1. orthorhombic La<sub>5</sub>CoAu<sub>2</sub> [Pbam, no. 55]: OFR2 (remark: doubtful: it includes the strain energy of another functional's geometry) formation enthalpy -0.5 eV/atom
2. cubic TiMnCoPt [F-43m, no. 216], substitutional Hf on the Ti site, 1 in 8: optPBE-vdW electronic DOS in a window of about ±0.4 eV centered on the Fermi energy 0.911 states/eV per atom, spin polarization near the Fermi level -15.50 %, total magnetic moment per cell 41.81 Bohr magnetons, largest local spin magnetic moment μ<sub>spin</sub> 3.526 Bohr magnetons
3. orthorhombic InGaTe<sub>5</sub> [Cmc2<sub>1</sub>, no. 36]: r2SCAN+D3(BJ) directionally averaged hole effective mass (harmonic mean) 0.478 m0, mixing energy relative to Ga<sub>2</sub>Te<sub>5</sub> and In<sub>2</sub>Te<sub>5</sub> in the Cmc21 structure 3.155 meV atom⁻¹
4. rock-salt NbC [Fm-3m], P substituting for C, 1 in 27: PET-OMAD-S (machine-learned potential) substitutional energy 0.8 eV
5. monoclinic BaMg<sub>11</sub>Zn [C2/m, no. 12], neutral Mg interstitial, 52-atom cell, from the pure elements: r²SCAN defect formation energy 1.2 eV
6. monoclinic Sn<sub>3</sub>GeSi<sub>2</sub> [Cm, no. 8]: LAK calculated widest band gap in the vicinity of the Fermi level 0.680 eV, calculated E<sub>gap</sub> (HOMO-LUMO) 0.680 eV
7. tetragonal Ti<sub>2</sub>Te [I4/mmm, no. 139], substitutional Zr on the Ti site, 1 in 18: r2SCAN-L electronic DOS in a window of about ±0.4 eV centered on the Fermi energy 0.893 states/eV per atom
8. monoclinic Y<sub>4</sub>NiRu<sub>3</sub>Ga [Cm, no. 8]: GGA-PBEsol electronic DOS in a window of about ±0.4 eV centered on the Fermi energy 0.769 states/eV per atom, mixing energy relative to Y<sub>4</sub>Ni<sub>4</sub>Ga and Y<sub>4</sub>Ru<sub>4</sub>Ga in the C2/m structure -18.37 meV atom⁻¹
9. alpha-Ga<sub>2</sub>O<sub>3</sub>, substitutional Re on the Ga site, 1 in 16: HSE calculated E<sub>gap</sub> (HOMO-LUMO) 0.364 eV, total magnetic moment per cell 2.001 Bohr magnetons
10. MnAl [P4/mmm], (101) surface, 12.8 Å film: HISS (remark: doubtful: it includes the strain energy of another functional's geometry) specific surface energy 1.1 J m⁻²
11. cubic Ba<sub>6</sub>Sr<sub>2</sub>Pd [Fm-3m, no. 225]: SevenNet-l3i5 (machine-learned potential) K<sub>0</sub> 27 GPa
12. monoclinic Zr<sub>4</sub>BTe<sub>4</sub> [C2/m, no. 12]: GGA-PBEsol electronic DOS in a window of about ±0.4 eV centered on the Fermi energy 0.372 states/eV per atom